Simulation summary

1. tetragonal Mo2Al [I4/mcm]: PET-MAD-S 1.6 (machine-learned potential) G_H 110.7 GPa, VRH Young's modulus 278.2 GPa, elastic tensor component C11 320.1 GPa, elastic tensor component C12 162.0 GPa, elastic tensor component C13 99.54 GPa, elastic tensor component C33 351.7 GPa
2. cubic Mg2NiZn [Fm-3m]: PET-OMat-S (machine-learned potential) G_H 33.08 GPa, VRH Young's modulus 85.83 GPa, elastic tensor component C11 87.20 GPa, elastic tensor component C12 62.30 GPa, elastic tensor component C44 62.08 GPa, Poisson's ratio ν_H in the Hill approximation 0.297
3. cubic ordered Cs0.75Li0.25Br [Pm-3m]: PBEsol G_H 6.21 GPa, VRH Young's modulus 16.19 GPa, largest normal-mode wavenumber at the simulation cell's Brillouin-zone center 99.85 cm⁻¹, Poisson's ratio ν_H in the Hill approximation 0.305, longitudinal sound velocity v_l (polycrystalline) 2.503 km s⁻¹, speed of sound (shear waves, polycrystal) 1.327 km s⁻¹
4. rhombohedral Ag2PtF6 [R-3]: PBEsol G_H 5.82 GPa, VRH Young's modulus 16.04 GPa, elastic tensor component C11 46.73 GPa, elastic tensor component C12 31.75 GPa, elastic tensor component C13 13.97 GPa
5. tetragonal CaLaRu2Sn2 [P4mm]: MACE-MPA-0 (machine-learned potential) G_H 29.07 GPa, VRH Young's modulus 74.91 GPa, elastic tensor component C11 106.2 GPa, elastic tensor component C12 48.61 GPa, elastic tensor component C13 36.39 GPa, elastic tensor component C33 83.19 GPa
6. Mo3Rh2Ni [P-6m2]: SevenNet-0 (machine-learned potential) G_H 19.24 GPa, VRH Young's modulus 56.00 GPa, elastic tensor component C11 231.2 GPa, elastic tensor component C12 228.8 GPa, elastic tensor component C13 153.2 GPa, elastic tensor component C33 369.9 GPa
7. CaMg3AsSe2Cl [Immm]: PET-OMAD-S (machine-learned potential) G_H 32.52 GPa, VRH Young's modulus 80.45 GPa, largest normal-mode wavenumber at the simulation cell's Brillouin-zone center 272.9 cm⁻¹, mixing energy relative to Ca4AsSe2Cl and Mg4AsSe2Cl in the I4/mmm structure 19.92 meV/atom, Poisson's ratio ν_H in the Hill approximation 0.237, longitudinal sound velocity v_l (polycrystalline) 5.091 km s⁻¹
8. orthorhombic Mg2AlNO2 [Cmc21]: SevenNet-l3i5 (machine-learned potential) G_H 62.79 GPa, VRH Young's modulus 161.9 GPa, Poisson's ratio ν_H in the Hill approximation 0.289, longitudinal sound velocity v_l (polycrystalline) 8.611 km s⁻¹, speed of sound (shear waves, polycrystal) 4.690 km s⁻¹, elastic Debye temperature θ_D 684.4 K